rearranged amorphous Al2O3 with OH, recoil ejection of H2O from the surface, center-of-mass impulse on H2O along the outward normal, with its O atom 1.98 Å below the highest atom and 1 O-Al bond to the substrate, cell area 1.11 nm², T = 0 K
functional: r2SCAN molecular dynamics
remark: not checked against measurements; may be off, as the trajectory didn't conserve energy well; a learned potential made the glass
estimated outward translational kinetic energy of emitted H2O far from the surface, given a recoil of 1.923 eV: 0.01 eV

hexagonal germanium dioxide, Y_Ge-F_O, charge +1, spin 1/2, about C1 symmetry, nucleus: Ge with 4 O at 1.71 to 1.77 Å, 4.03 Å from the atom with the most spin
functional: r2SCAN on HSE06 geometries
⁷³Ge quadrupolar coupling constant: 27.5 MHz
local spin population from Voronoi analysis: 0.000 electrons

amorphous In-Zn-O with In:Zn = 1:3, O atom (bonded to 2 In and 2 Zn; 3.39 Å from the defect) at an O vacancy with one H 3.5 Å away (charge -1; as H on metal; the missing O was bonded to 1 In and 3 Zn; the metals nearest to the vacant site are Zn at 1.5 Å, Zn at 2.0 Å, Zn at 2.1 Å, In at 2.1 Å and In at 3.5 Å)
functional: LAK on r2SCAN geometries
remark: such values missed their lab check; a learned potential made the glass; it may ionize in a larger cell; metals trap two of the electrons, and in HSE06 such forms are almost never as stable as charge +1
¹⁷O quadrupolar coupling constant C_Q: -2.20 MHz

a shorted capacitor of wurtzite AlN (0001) between Pt(111) electrodes, 8 cation planes thick, fcc Pt strained to fit the film, abrupt single-domain model, with 1/3 H added for each outermost cation at its top interface, polarized toward the top interface
functional: LDA on r2SCAN+rVV10 geometries
remark: not checked against measurements; an electrode reconstructed; an electrode reconstructed in the reference capacitor; includes any change in the interface's reconstruction
hydrogenation energy of the interface relative to the stoichiometric one, referenced to H2 at 0 K, uncorrected: -0.12 eV per H added

amorphous In-Ga-O with In:Ga = 1:5, In atom (with a share of the trapped electrons; neighbours O at 2.10, 2.19, 2.23 and 2.28 Å; nearest metal Ga at 2.62 Å; 4.56 Å from the defect) at interstitial H (charge -1; as a hydroxyl; nearest metals Ga at 2.5 Å, Ga at 2.5 Å, Ga at 2.6 Å, Ga at 2.6 Å and Ga at 3.0 Å)
functional: r²SCAN
remark: a learned potential made the glass; metals trap two of the electrons, and in HSE06 such forms are almost never as stable as charge +1
sphere-projected s population difference for the same atom (defective minus defect-free): 0.07

reactant-side complex (gas-phase protolysis, InF3 + HBr → InBrF2 + HF), spin-zero state
functional: PBE0-D3(BJ)//ωB97X-D3(BJ)
remark: not checked against measurements
298 K enthalpy referenced to the isolated reactants: -48.8 kJ/mol

clean TiN(100), N atom (in C2H6N; bonded to 2 C, and to 2 Ti of the surface) of the adsorbed product of the step Hf(NMe2)3* → Hf(NMe2)2* + NMe2* (earlier: Hf(NMe2)4 dissociates at its bond to NMe2), adsorbate coverage of 0.86 per nm²
functional: r2SCAN+rVV10
remark: the program warned about the relaxation's electronic state; the product may have lower forms
shortest N-C bond distance: 1.45 Å
largest bond length d(N–C): 1.46 Å
minimum N–Ti bond distance to the substrate: 2.20 Å
maximum N–Ti bond distance to the substrate: 2.49 Å
height along the surface normal, measured from the adsorbate-free slab's topmost heavy atom: 1.9 Å

Ru-doped Σ3 (110) twist grain boundary of bcc Mo, solute in place of Mo, solute density per area 4.75 nm⁻²
functional: r²SCAN
closest Ru-Mo approach: 2.65 Å
d_min(Ru-Ru): 2.73 Å
net Bader charge of the Ru solute atom: -0.67 e
extra boundary-normal displacement of the grains compared with the clean boundary (positive = expansion): -0.10 Å

amorphous Ga-Zn-O with Ga:Zn = 1:1, Ga atom (neighbours O at 1.83, 1.84 and 1.85 Å; H at 1.66 Å; nearest metal Ga at 3.05 Å; 1.66 Å from the defect) at an O vacancy holding one H (charge 0; as H on metal; the missing O was bonded to 3 Ga; nearest metals Ga at 1.6 Å, Ga at 2.0 Å, Ga at 2.1 Å, Zn at 3.2 Å and Zn at 3.3 Å)
functional: HSE06 on r2SCAN geometries
remark: not checked against measurements; a learned potential made the glass; it may ionize in a larger cell; this method's Ga and In couplings were 30 to 70% too small in two measured radicals; the isotropic part lacks core polarization; this form is never the stable one in HSE06
a_iso for ⁶⁹Ga: 600 MHz
smallest-magnitude ⁶⁹Ga A-tensor principal value: 563 MHz
principal ⁶⁹Ga hyperfine coupling constant of intermediate magnitude: 565 MHz
⁶⁹Ga hyperfine tensor eigenvalue of greatest magnitude: 672 MHz

Sb5 cluster on Rh(111), prior to any reaction with the substrate
functional: GGA-PBEsol
remark: the same calculation in r2SCAN+rVV10 missed its lab check
E_upright/heaped − E_flat: 3.00 eV

single free-standing layer of hexagonal BN, one impact of a neutral 15 eV Ar atom, incident along the normal, on a line that passes 0.71 Å from B at the top and 0.73 Å from N at the top, slab at 0 K, at the moment of the greatest force on the projectile
functional: RPBE on r2SCAN geometries
remark: not checked against measurements; one trajectory, not a mean
potential energy change ΔE_pot from the resting slab and far-off projectile: 7.71 eV

tetragonal (P42/nmc) HfO2 with Pr on 18.8% of the cation sites and compensating vacancies on 4.69% of the O sites, stress-free, one quasi-random Hf26Pr6O61 cell
functional: HSE
remark: not checked against measurements; the tetragonal cell is distorted, and is tetragonal only on average; nearer to cubic than to tetragonal; 4f levels left out
calculated band gap (counting any defect levels): 5.61 eV